BaAg2O2 in I41/amd, tetragonal, Ag_Ba center by DFT-HSE06 (remark: further charges may be stable) -> transition level above valence band (-1/-3) 2.88 eV, transition level below conduction band (-1/-3) 0.18 eV